monoclinic Tl2ReBr6 (C2/m, No. 12); r2SCAN+rVV10 (remark: not the ground state); largest local magnetic moment (spin contribution) 2.135 μB